Q: What does DFT-r2SCAN give for Sr2Ni3PdSn4 (P-4m2)?
A: The avg. Bader charge (Sr) is 1.39 e, the avg. Bader charge (Ni) is -0.56 e, the avg. Bader charge (Pd) is -0.82 e and the avg. Bader charge (Sn) is -0.07 e.

Q: What does DFT-r2SCAN give for Al2PdRhTi2 (P-6m2)?
A: The avg. Bader charge (Ti) is 1.14 e, the avg. Bader charge (Rh) is -2.75 e, the avg. Bader charge (Pd) is -2.24 e and the avg. Bader charge (Al) is 1.35 e.

Task: estimate the DFT-r2SCAN result for BaLaMg17 (R3m).
Answer: avg. Bader charge (Ba) 1.03 e and avg. Bader charge (La) 1.15 e

Task: estimate the DFT-r2SCAN result for Sn4AgPt3Y2 (P-4m2).
Answer: avg. Bader charge (Y) 1.78 e, avg. Bader charge (Pt) -1.52 e, avg. Bader charge (Ag) -0.39 e and avg. Bader charge (Sn) 0.35 e

Q: What does r²SCAN+U give for RhNiSr3O6 (R-3c)?
A: The avg. Bader charge (Sr) is 1.59 e, the avg. Bader charge (Ni) is 1.24 e, the avg. Bader charge (Rh) is 1.49 e and the avg. Bader charge (O) is -1.25 e.

Task: estimate the r²SCAN+U result for Ga2CrSbO8 (Cmmm).
Answer: avg. Bader charge (Ga) 2.06 e, avg. Bader charge (Cr) 2.23 e, avg. Bader charge (Sb) 3.10 e and avg. Bader charge (O) -1.18 e

Q: What does DFT-r2SCAN give for Ru4Hf5Sc (P4/mmm)?
A: The avg. Bader charge (Sc) is 1.05 e, the avg. Bader charge (Hf) is 1.12 e and the avg. Bader charge (Ru) is -1.66 e.

Task: estimate the r²SCAN+rVV10 result for Rb3P (P63/mmc).
Answer: avg. Bader charge (Rb) 0.67 e and avg. Bader charge (P) -2.00 e

Task: estimate the r²SCAN+rVV10 result for C16Cl6F4 (P2_1/c).
Answer: avg. Bader charge (C) 0.23 e, avg. Bader charge (Cl) -0.16 e and avg. Bader charge (F) -0.68 e

Task: estimate the DFT-r2SCAN result for Sr2BiGaO5 (Cmc21).
Answer: avg. Bader charge (Sr) 1.60 e, avg. Bader charge (Bi) 1.78 e, avg. Bader charge (Ga) 1.84 e and avg. Bader charge (O) -1.36 e

Q: What does DFT-r2SCAN give for SnIr2Ge (P2_1/c)?
A: The avg. Bader charge (Ir) is -0.76 e, the avg. Bader charge (Sn) is 0.91 e and the avg. Bader charge (Ge) is 0.61 e.

Task: estimate the r²SCAN+U result for MoMg2O4 (P4_122).
Answer: avg. Bader charge (Mg) 1.75 e, avg. Bader charge (Mo) 2.32 e and avg. Bader charge (O) -1.46 e